Task: estimate the r2SCAN result for Sn2Ni9Ti (space group P4/mmm).
Answer: C11 275 GPa, C12 157 GPa, C13 155 GPa, C33 273 GPa, C44 118 GPa and C66 118 GPa

Task: estimate the r2SCAN result for NaCl-type thulium monosulphide.
Answer: real part ε1 of the complex permittivity for 633 nm light -9.3 and dielectric loss factor ε″ at 633 nm wavelength 2.0

Task: estimate the r2SCAN+rVV10 result for C8H24N4P4 (space group I41/a).
Answer: ⟨V_Bader⟩(C) 12.5 Å^3, ⟨V_Bader⟩(H) 7.0 Å^3, ⟨V_Bader⟩(P) 4.4 Å^3 and ⟨V_Bader⟩(N) 19.6 Å^3

Q: What does r2SCAN give for GaCuPd2 (space group P4/mmm)?
A: The real part ε1 of the complex permittivity for 633 nm light is -7.2 and the dielectric loss factor ε″ at 633 nm wavelength is 19.

Task: estimate the r2SCAN+rVV10 result for ordered Sr0.5Ca0.5LaTe2 (space group P2/m).
Answer: N(EF) with SOC 0.47 per eV per atom

Task: estimate the r2SCAN result for InHf4C2Se (space group P-6m2) (remark: metallic, and in good metals electrons carry most of the heat).
Answer: κe (Wiedemann–Franz, 300 K) 48 W/m·K, B/G ratio 1.36, vl 5.09 km/s, vt 3.10 km/s, average sound velocity 3.42 km/s, Debye temperature TD 399 K and κph,min 0.96 W/m·K

Q: What does r2SCAN+rVV10 give for ordered Cs0.75Rb0.25Br (space group Cmmm)?
A: The electric field gradient Vzz at Rb is 0.48 ×10²¹ V/m², the asymmetry parameter η of the Rb EFG tensor is 0.75, the absolute value of the nuclear quadrupole coupling constant of rubidium is 1.53 MHz and the frequency of the uppermost Rb NQR line is 0.836 MHz.

Task: estimate the r2SCAN+U result for NiAgNa2O4 (space group P2/m).
Answer: V/N 11 Å³ per atom

Q: What does r2SCAN give for W4VTa (space group P4/mmm)?
A: The absolute value of the nuclear quadrupole coupling constant of vanadium is 0.622 MHz and the frequency of the uppermost V NQR line is 0.133 MHz.

Task: estimate the r2SCAN result for Sc2Ni6C (space group P4/mmm).
Answer: density of states at the Fermi level 0.64 per eV per atom

Task: estimate the r2SCAN result for Zn4CuPt2Ba (space group R-3m).
Answer: abs. cross section per particle volume (small sphere in water, 400–700 nm) 28 μm²/μm³ and abs. cross section per particle volume (small sphere in water, 700–1350 nm) 3.2 μm²/μm³

Task: estimate the r2SCAN+rVV10 result for C16H12N2O (space group P1).
Answer: electron DOS mass mde 9.8 m₀, CB effective density of states at 300 K 7.7e+20 per cm³, ΔE to next CB 0.06 eV, hole effective mass 33 m₀, mh* (DOS) 12 m₀ and effective valence band density of states (300 K) 1.1e+21 per cm³

Task: estimate the r2SCAN result for CaSr2Si2 (space group Immm).
Answer: average partial charge on strontium by Bader partitioning 1.28 e, average partial charge on calcium by Bader partitioning 1.28 e and average partial charge on silicon by Bader partitioning -1.92 e

Task: estimate the r2SCAN result for Ga2MgCa3 (space group P4/mmm).
Answer: average partial charge on calcium by Bader partitioning 1.27 e, average partial charge on magnesium by Bader partitioning -0.79 e and average partial charge on gallium by Bader partitioning -1.51 e

Q: What does r2SCAN give for Pd20Ce3Ge6 (space group Fm-3m)?
A: The density of states at the Fermi level is 0.49 per eV per atom.

Q: What does r2SCAN+rVV10 give for C12H12Br2CdN2 (space group C2/c)?
A: The effective mass of electrons is 4.90 m₀.